Calculated properties

Compound, Symmetry, Case, Method, Remark, Result, expt.
D019 Ti3Al, -, -, PBEsol, -, calculated band gap 0.00 eV, "band gap 0 eV (metallic, no gap)"
Zr2TaB6, R-3m, -, PBE, -, formation energy -0.92 eV per atom, -
VNbCB, R3m, -, PBEsol, -, elastic Debye temperature 766.1 K, -
Mg2SeS, P4/mmm, -, PET-OMAD-S (machine-learned potential), -, volume 18.8 Å³ per atom, -
HfSnC2, P-4m2, -, vdW-DF-cx, -, formation energy 0.32 eV per atom, -
K, Im-3m, -, PBEsol, -, resistivity at 300 K 5.9 μΩ cm, "resistivity 6.1 μΩ cm (273 K, bulk metal)"
Mg2ZnTe3, I-4m2, -, LDA, -, volume 30.5 Å³ per atom, -
Mg2SiO4, Fd-3m, -, PET-OMat-S (machine-learned potential), -, mean lattice thermal conductivity at 300 K 26.94 W/(m K); mean lattice thermal conductivity at 300 K with a single isotope of each element 27.70 W/(m K), "Mg2SiO4 (forsterite, Pnma): thermal conductivity 3 W/(m K) (ceramic, approximate typical value)"
ZrVN, P4/nmm, -, PBEsol, -, "resistivity times mean free path, ρλ (in the basal plane) 12.05 10⁻¹⁶ Ω m²; resistivity times mean free path, ρλ (along c) 10.48 10⁻¹⁶ Ω m²; Poisson's ratio (Hill average) 0.249; longitudinal speed of sound in a polycrystal 7.796 km/s; transverse speed of sound in a polycrystal 4.504 km/s; elastic Debye temperature 641.6 K", -
Hf2TaC3, P-3m1, -, r²SCAN, -, "resistivity times mean free path, ρλ (in the basal plane) 13.38 10⁻¹⁶ Ω m²; resistivity times mean free path, ρλ (along c) 15.54 10⁻¹⁶ Ω m²; Poisson's ratio (Hill average) 0.190; longitudinal speed of sound in a polycrystal 6.524 km/s; transverse speed of sound in a polycrystal 4.036 km/s; elastic Debye temperature 579.2 K", -
CsRb3Br4, Pm-3m, -, PBEsol, -, volume 41.9 Å³ per atom, -
K2MoO4, Fd-3m, -, HSE06@PBE, -, calculated band gap 6.44 eV, -
ZrSiC2, P3m1, -, PET-OMAD-S (machine-learned potential), without LO-TO splitting, highest zone-center phonon frequency 763 cm⁻¹, -
HfN, Fm-3m, on the lattice of HfC, BLYP, -, density of states within about 0.2 eV of the Fermi level 0.352 states/eV per atom; mean Fermi velocity 9.818 10⁵ m/s, -
antifluorite Li2Se, Fm-3m, -, PBE, -, mean electron effective mass 0.38 electron masses, -
InGaAlN3, P3m1, "biaxial ε_∥ = -0.8%, (0001) plane", PBEsol, -, volume 12.2 Å³ per atom, -
rutile SnO2, P42/mnm, at 3 GPa, PBEsol, without LO-TO splitting, highest zone-center phonon frequency 752 cm⁻¹, "SnO2 (rutile, P42/mnm) at ambient pressure: highest zone-centre phonon 777 cm⁻¹ (single crystal, B2g mode)"
L12 Pt3Zn, -, -, PBEsol, -, bulk modulus 247 GPa, -
CdMg2Bi2, P-3m1, -, PET-MAD-S 1.6 (machine-learned potential), without LO-TO splitting, highest zone-center phonon frequency 220 cm⁻¹, -
TiMo3Al2C2, P3m1, -, BLYP, doubtful: it includes the strain energy of another functional's geometry, formation energy -0.36 eV per atom, -
HfNi2Si2, I4/mmm, -, PBEsol, -, formation energy -0.83 eV per atom, -
wurtzite ZnO, P63mc, +2.25% biaxial strain in the (0001) plane, PW91, -, hole mass (harmonic mean over directions) 0.442 m_e, "unstrained ZnO (wurtzite, P63mc): hole mass 0.59 m_e (single value)"
Be4TeS3, P-43m, -, LDA, -, calculated band gap 1.59 eV, -
metacinnabar (HgS), -, pressure: 1 GPa, PBEsol, -, shear modulus (Hill average) 15.01 GPa; Young's modulus (Hill average) 41.83 GPa; elastic constant C11 75.39 GPa; elastic constant C12 60.03 GPa; elastic constant C44 23.46 GPa; Poisson's ratio (Hill average) 0.393, "HgS (cubic, F-43m) at ambient pressure: C11 81.3 GPa, C12 62.2 GPa; HgS (β, F-43m) at ambient pressure: C44 26.4 GPa (300 K)"
cubic BaSnO3, Pm-3m, pressure: 5 GPa, HSE06@PBE, -, calculated band gap 3.00 eV, "BaSnO3 (perovskite, Pm-3m) at ambient pressure: band gap 3.1 eV"
MgZn2S3, I-4m2, -, PBE+D4, -, hole mass (harmonic mean over directions) 0.449 m_e, -
HfTiC, R3m, -, r2SCAN+D3(BJ), -, density of states within about 0.2 eV of the Fermi level 0.595 states/eV per atom; mean Fermi velocity 3.311 10⁵ m/s, -
WMoB, P3m1, -, PBEsol, -, resistivity at 300 K 11.9 μΩ cm, -
NaAgCl2, P4/mmm, -, PBE+D3(BJ), -, energy of mixing from AgCl and NaCl in the Fm-3m structure 0.698 meV/atom, -
KInSe2, I4/mcm, in the unit cell of TlInSe2, LDA, -, lowest optical phonon at the zone centre (negative if imaginary) 62.21 cm⁻¹, -
hcp Mg, P6_3/mmc, -, PET-OMAD-S (machine-learned potential), -, bulk modulus 35 GPa, bulk modulus 36.9 GPa (extrapolated to 0 K)
Mg3ZnO4, Cm, -, PET-OMAD-S (machine-learned potential), -, shear modulus (Hill average) 41.25 GPa; Young's modulus (Hill average) 111.3 GPa; highest zone-centre vibration of the computed cell 533.4 cm⁻¹; energy of mixing from ZnO and MgO in the P63mc structure -4.170 meV/atom; Poisson's ratio (Hill average) 0.349; longitudinal speed of sound in a polycrystal 7.089 km/s, -